Formula, Space group, Case, Theory, Remark, Result, measured
MgScGe2, Amm2, "(010) face, 8.1 Å thin film", PBEsol, -, average distance from each atom to its closest neighbor 2.648 Å; slab thickness d between the centres of the outermost atoms 6.494 Å; shortest interatomic distance 2.470 Å, -
potassium chloride, -, "(001) face, 9.4 Å thin film", PBE+D3, doubtful: it includes the strain energy of another functional's geometry, γ_surf 0.23 J m-2, "surface energy 0.11 J/m² ((001) face, extrapolated to 0 K, cleavage or contact angle)"
K4IrO4, I4/m, -, MACE-MPA-0+D3(BJ) (machine-learned potential), -, elastic stiffness constant C44 5.09 GPa, -
GeAs3, Im-3m, -, PBEsol, -, mean atomic volume 19.4 Å³/atom, -
Cd5HgS6, Cm, "neutral Va_{Cd} center (site 1 of 5), 24 atoms per supercell, pure elements as reference", PBEsol, -, formation energy E_f 3.77 eV, -
scandium monosulfide, -, "(110) slab, around 11 angstroms thick, outermost scandium swapped out for indium", PBEsol, -, work function 3.69 eV, -
ordered AlAs0.5Sb0.5, R3m, "(11-20) face, 10.5 Å thin film", LDA, -, computed band gap Eg 0.46 eV, -
Cu2AlInF8, Immm, -, PBE, -, mean atomic volume 14.1 Å³/atom, -
Na2Ge2Se5, Cmcm, "As_{Se} center (site 2 of 5), sublattice concentration 1/20", PBEsol, doubtful, ΔE_sub 1.98 eV, -
TiSiCO6, P2, -, PBEsol, doubtful, hole conductivity effective mass (directional harmonic mean) 1.947 m₀, -
PdAg3, I4/mmm, "(100) face, 4.1 Å thin film", PBEsol, doubtful, DOS within ~0.2 eV of EF 0.441 states/eV per atom, -
TiMoS2Se2, P-6m2, "Br_{S} center, sublattice concentration 1/8", PBE+D3(BJ), -, ΔE_sub -0.33 eV, -